First-principles data

LiMnPaO₅ in C2/c by r2SCAN+U shifted to the HSE06 gap => refractive index (589 nm, 8° from c) 2.34, refractive index n along [010] at λ = 589 nm 2.42, refractive index at 589 nm for light polarized almost perpendicular to the bc plane 2.63
Sr₈AuSb₅ in I4̄ by r2SCAN+rVV10 shifted to the HSE06 gap => computed absorption edge offset above Eg 0.17 eV, absorption threshold for vertical transitions at α = 10 μm⁻¹ 1.50 eV, direct optical absorption coefficient α at λ = 589 nm 23 per μm, ideal solar cell efficiency for a 0.5 μm thick absorber with direct absorption only 28.3 %
LaMnSb₃ in Pbcm by r2SCAN+rVV10 => density of states at the Fermi level 0.33 per eV per atom
Ca2Ni4ZnP3 in P-4m2 by r²SCAN => ε″ (interband, 3 eV) 7.3, ε″ (interband, 5 eV) 7.5
AuSc₆Se₃S₂ in C2/m by r²SCAN => S-site Vzz 0.39 ×10²¹ V/m², electric field gradient asymmetry η at the sulfur nucleus 0.39, absolute value of eQV_zz/h at the sulfur nucleus 0.655 MHz, maximum sulfur nuclear quadrupole resonance (NQR) frequency 0.335 MHz
SrNiCu₂ in R3̄m by r²SCAN => number of electrons in occupied 3d states per Ni atom 9.0, band center ε_3d − EF of occupied Ni states -1.37 eV, number of electrons in occupied 3d states per Cu atom 9.8, band center ε_3d − EF of occupied Cu states -3.13 eV
Mg₅Pt₆In in Immm by r²SCAN => lightness (L*) 81, redness (a*) 1, b* 1, CIELAB chroma 2
Ag₂PbGeS₄ in Ama2 by r²SCAN => absolute value of eQV_zz/h at the germanium nucleus 7.23 MHz, maximum germanium nuclear quadrupole resonance (NQR) frequency 1.13 MHz